With r2SCAN, we obtain for Ir<sub>2</sub>TiSr<sub>6</sub>O<sub>12</sub> (space group C2/m) a mean Bader basin volume (Sr) of 16.3 Å³, a mean Bader basin volume (Ti) of 6.7 Å³, a mean Bader basin volume (Ir) of 11.4 Å³ and a mean Bader basin volume (O) of 13.4 Å³.

Calculations on PuPtCa<sub>2</sub>O<sub>6</sub> (space group C2/m) with r2SCAN+U yield a mean Bader basin volume (Ca) of 12.3 Å³, a mean Bader basin volume (Pt) of 20.5 Å³, a mean Bader basin volume (Pu) of 14.3 Å³ and a mean Bader basin volume (O) of 13.6 Å³.

Calculations on HfP<sub>2</sub> (space group I4/mcm) with r2SCAN yield a mean Bader basin volume (Hf) of 12.7 Å³ and a mean Bader basin volume (P) of 19.2 Å³.

Calculations on SnGaPd<sub>2</sub>Ba (space group P4/nmm) with r2SCAN yield a mean Bader basin volume (Ba) of 25.8 Å³, a mean Bader basin volume (Pd) of 23.7 Å³, a mean Bader basin volume (Ga) of 18.2 Å³ and a mean Bader basin volume (Sn) of 24.0 Å³.

Calculations on Fr<sub>6</sub>I<sub>5</sub>Cl (space group C2/m) with r2SCAN+rVV10 yield a mean Bader basin volume (Fr) of 47.4 Å³, a mean Bader basin volume (I) of 63.3 Å³ and a mean Bader basin volume (Cl) of 42.4 Å³.

With r2SCAN, we obtain for InCu<sub>2</sub>Y (space group P6<sub>3</sub>/mmc) a mean Bader basin volume (Y) of 15.5 Å³, a mean Bader basin volume (Cu) of 17.8 Å³ and a mean Bader basin volume (In) of 23.1 Å³.

Calculations on NiLaAsN (space group P4/nmm) with r2SCAN yield a mean Bader basin volume (La) of 19.9 Å³, a mean Bader basin volume (Ni) of 12.5 Å³, a mean Bader basin volume (As) of 16.3 Å³ and a mean Bader basin volume (N) of 15.0 Å³.

With r2SCAN+rVV10, we obtain for C<sub>14</sub>H<sub>9</sub>Cl<sub>2</sub>N<sub>3</sub>O<sub>3</sub>S (space group P-1) a mean Bader basin volume (C) of 9.7 Å³, a mean Bader basin volume (H) of 5.2 Å³, a mean Bader basin volume (O) of 16.5 Å³, a mean Bader basin volume (N) of 11.4 Å³, a mean Bader basin volume (S) of 29.4 Å³ and a mean Bader basin volume (Cl) of 29.4 Å³.

With r2SCAN+rVV10, we obtain for CrNbS4 (space group P2/m) a mean Bader basin volume (Cr) of 9.3 Å³, a mean Bader basin volume (Nb) of 11.6 Å³ and a mean Bader basin volume (S) of 24.3 Å³.

With r2SCAN, we obtain for Ta<sub>4</sub>Ti<sub>4</sub>Ba<sub>3</sub>O<sub>21</sub> (space group C2/c) a mean Bader basin volume (Ba) of 23.4 Å³, a mean Bader basin volume (Ti) of 6.9 Å³, a mean Bader basin volume (Ta) of 9.0 Å³ and a mean Bader basin volume (O) of 13.5 Å³.

With r2SCAN, we obtain for Zn<sub>11</sub>YGe (space group C2/m) a mean Bader basin volume (Y) of 16.5 Å³, a mean Bader basin volume (Zn) of 15.1 Å³ and a mean Bader basin volume (Ge) of 19.4 Å³.

With r2SCAN, we obtain for Ba2AgO2Cl2 (space group I4/mmm) a mean Bader basin volume (Ag) of 15.2 Å³, a mean Bader basin volume (Ba) of 24.2 Å³, a mean Bader basin volume (O) of 13.2 Å³ and a mean Bader basin volume (Cl) of 30.0 Å³.

With r2SCAN, we obtain for InZnCuPd (space group F-43m) a mean Bader basin volume (Pd) of 18.2 Å³, a mean Bader basin volume (Cu) of 13.6 Å³, a mean Bader basin volume (Zn) of 12.9 Å³ and a mean Bader basin volume (In) of 16.1 Å³.

Calculations on CaMgIn5 (space group P4/mmm) with r2SCAN yield a mean Bader basin volume (Ca) of 14.7 Å³, a mean Bader basin volume (Mg) of 7.0 Å³ and a mean Bader basin volume (In) of 32.4 Å³.

Calculations on ZnSiTeO<sub>6</sub> (space group P-31c) with r2SCAN yield a mean Bader basin volume (Zn) of 9.2 Å³, a mean Bader basin volume (Si) of 2.5 Å³, a mean Bader basin volume (Te) of 8.4 Å³ and a mean Bader basin volume (O) of 12.0 Å³.

With r2SCAN, we obtain for TcK<sub>2</sub>Br<sub>2</sub>F<sub>4</sub> (space group C2/m) a mean Bader basin volume (K) of 20.4 Å³, a mean Bader basin volume (Tc) of 11.7 Å³, a mean Bader basin volume (Br) of 37.9 Å³ and a mean Bader basin volume (F) of 16.1 Å³.